We ran PET-OMAD-S (machine-learned potential) on Cd4ZnS2Se3 (R3m) and found that its volume is 25.6 Å³/atom.
When ScTi2InC (P4/mmm) is calculated with HSE06 hybrid DFT, the lowest optical phonon at the zone centre (negative if imaginary) is 143.3 cm⁻¹.
We ran HSE06 hybrid DFT on Al2InP3 (I-4m2) and found that its theoretical band gap is 2.26 eV.
We ran GAM on Zr2AuAl3 (R-3m) and found that its density of states within about 0.2 eV of the Fermi level is 0.742 states/eV per atom.
When PbB2SiO6 (R-3) (same cell size and shape as PbB2GeO6) is calculated with DFT (PBEsol), the lowest optical phonon at the zone centre (negative if imaginary) is 70.12 cm⁻¹, the mean electronic relative permittivity is 3.960, the long-wavelength refractive index (mean over directions) is 1.990 and the birefringence (extraordinary less ordinary index) is -0.055.
We ran DFT (PBEsol) on Ga2In2N3As (Cm) and found that its volume is 15.9 Å³/atom.
When CN (Pnnm) (-1.5% (010) biaxial strain) is calculated with DFT (PBEsol), the energy relative to the unstrained cell is 9.254 meV/atom and the mean in-plane stress, positive in tension is -16.03 GPa.
When CdPb3S3Se (R3m) is calculated with HSE06 hybrid DFT, the theoretical smallest direct gap is 1.924 eV and the hole mass (harmonic mean over directions) is 0.704 m_e.
When MgZn2SeTe2 (Imm2) (+6.75% shear strain between [100] and [010]) is calculated with r2SCAN meta-GGA, the lowest optical phonon at the zone centre (negative if imaginary) is 57.25 cm⁻¹, the mean electronic relative permittivity is 6.410 and the long-wavelength refractive index (mean over directions) is 2.532.
When Hf3ZrRu4Sb4 (P-43m) is calculated with PET-MAD-S 1.6 (machine-learned potential), the bulk modulus is 120 GPa.
We ran optB86b-vdW on Ni2LuCaAs2 (P-3m1) and found that its density of states within about 0.2 eV of the Fermi level is 0.449 states/eV per atom.
We ran HSE06 hybrid DFT on SnCdAu2Te4 (I-42m) and found that its volume is 33.2 Å³/atom.
We ran vdW-DF3-opt2 on RhFeSrP2 (I-4m2) and found that its theoretical band gap is 0.00 eV.
When magnesium oxide (MgO) (P4_2/mnm) (ε_[110] = -1.5%, uniaxial) is calculated with r2SCAN meta-GGA (remark: doubtful: differences from other cells or methods may come from unequal k-meshes, smearings or other settings), the lowest optical phonon at the zone centre (negative if imaginary) is 110.2 cm⁻¹.
When AlZn2Pd3 (Cmmm) is calculated with HSE06 hybrid DFT, the density of states within about 0.2 eV of the Fermi level is 0.291 states/eV per atom.
When H4SnP2F2 (C2/m) (-3% biaxial strain in the (001) plane) is calculated with DD-PBE0, the theoretical band gap is 3.04 eV.
When AgCu3Ba2O4 (C2/m) (ε_[010] = -1%, uniaxial) is calculated with PET-OMAD-S (machine-learned potential), the energy relative to the unstrained cell is 0.426 meV/atom and the uniaxial stress, positive in tension is -0.834 GPa.
We ran r2SCAN meta-GGA on GeSiS2Se2 (C2) and found that its lattice constant a is 8.161 Å, its lattice constant b is 9.104 Å, its lattice constant c is 5.676 Å, its density is 3.525 g/cm³, its mean distance to the nearest neighbour is 2.203 Å and its β of the conventional cell is 133.9 °.
We ran DFT (PBEsol) on VPd2 (Cmcm) (on the lattice of VCu2) and found that its theoretical band gap is 0.00 eV.
When RuRh2Pd (P4/mmm) is calculated with DFT (PBEsol), the phonon-limited resistivity at 300 K is 8.6 μΩ cm.
When InHf3N4 (Pm-3m) is calculated with PET-OMAD-S (machine-learned potential), the bulk modulus is 229 GPa.
When TlOsOCl4 (C2/m) (+2% (100) biaxial strain) is calculated with HSE06 hybrid DFT, the theoretical band gap is 0.00 eV.
When PbSr4S5 (I4/mmm) is calculated with PET-MAD-S 1.6 (machine-learned potential), the lowest optical phonon at the zone centre (negative if imaginary) is 40.15 cm⁻¹.
When ZrAl2ZnN4 (Pm) is calculated with DFT (PBEsol), the shear modulus (Hill average) is 70.78 GPa, the Young's modulus (Hill average) is 186.6 GPa, the Poisson's ratio (Hill average) is 0.318, the longitudinal speed of sound in a polycrystal is 7.566 km/s and the transverse speed of sound in a polycrystal is 3.906 km/s.